Calculated properties

Q: What does r²SCAN+rVV10 give for the reaction Si3H8(g) → Si3H7* + H* (dissociative adsorption) at neighbouring atoms of two dimers in one row (bare Si and bare Si) on adsorbate-free Si(001)-(2×1) (2.36 nm² cell)?
A: The ZPE(TS) − ZPE(adsorbed state) is -0.03 eV, the change in the transition-state energy on including ZPE, versus separated reactants is -0.03 eV and the zero-point energy correction to the adsorption energy before reaction is 0.00 eV.

Task: estimate the r²SCAN+rVV10 result for the etch step (*O)2SiF2 + NH3(g) → (*O)SiF2(NH2) + *OH (NH3 breaking the Si-O back bond; once the site has reacted with 1 HF) on α-cristobalite SiO2(101) with 4.9 single silanols per nm² (1.63 nm² cell).
Answer: zero-point vibrational energy (ZPVE) correction to the barrier height from the adsorbed state -0.12 eV, transition-state ZPVE relative to that of the separated reactants -0.02 eV, ZPE correction to the reactant adsorption energy 0.1 eV and zero-point energy difference, product minus isolated reactants 0.06 eV

Q: What does r²SCAN+rVV10 give for the etch step (*Ge)(*GeH)(*Si)Si(OH) + HF(g) → (*GeH)(*Si)SiF(OH) + *GeH (HF breaking the Si-Ge back bond) on Si₀.₅Ge₀.₅(100) with each Si–Ge dimer capped by OH at Si and H at Ge, alternating sides along the row (at the Si that starts bonded to O at 1.66, Si at 2.36, Ge at 2.39 and Ge at 2.47 Å, whose 2.39 Å bond breaks, 1.22 nm² cell) (remark: one random arrangement of the alloy)?
A: The zero-point vibrational energy (ZPVE) correction to the barrier height from the adsorbed state is -0.14 eV, the transition-state ZPVE relative to that of the separated reactants is -0.06 eV, the ZPE correction to the reactant adsorption energy is 0.08 eV and the zero-point energy difference, product minus isolated reactants is 0.03 eV.

Q: What does r²SCAN+rVV10 give for the etch step CF4(g) → CF2 (on 1 N) + 2 F (each on 1 Si) (CF4 breaking its C-F bond) on bare beta-Si₃N₄(0001) (1.50 nm² cell) (remark: the surface is metastable, as it has a lower form)?
A: The ΔE_ZPE for the barrier measured from the adsorbed state is -0.06 eV, the difference in zero-point vibrational energy between the transition state and the separated reactants is -0.03 eV, the zero-point correction to the adsorption energy before reaction is 0.03 eV and the difference in zero-point vibrational energy between the product and the separated reactants is 0.04 eV.

Q: What does r²SCAN+rVV10 give for the reaction H2O(g) → OH* + H* (dissociative adsorption; OH goes to the Al adatom and H to the N rest atom) at an adatom and the nearest rest atom (bare Al and bare N) on clean AlN(000-1) surface with aluminum adatoms in a (2×2) arrangement (1.00 nm² cell)?
A: The ZPE(TS) − ZPE(adsorbed state) is -0.06 eV, the change in the transition-state energy on including ZPE, versus separated reactants is 0.04 eV, the zero-point energy correction to the adsorption energy before reaction is 0.10 eV and the zero-point vibrational contribution to the energy of reaction, with the separated reactants as the zero of energy and the product as the final state is 0.08 eV.

Task: estimate the r²SCAN+rVV10 result for the reaction B2H6(g) → BH3* + BH3(g) (dissociative adsorption) at the two atoms of one dimer (bare Ge and bare Ge) on 2×1-reconstructed Ge(001), otherwise Cl-terminated (2.56 nm² cell) (remark: the saddle covers only part of the step).
Answer: ZPE(TS) − ZPE(adsorbed state) -0.09 eV and change in the transition-state energy on including ZPE, versus separated reactants -0.07 eV